First-principles data

Q: What does r²SCAN+rVV10 give for AuSbTe₃ in P3̄m1, No. 164?
A: The formation energy from the elements is -0.07 eV per atom.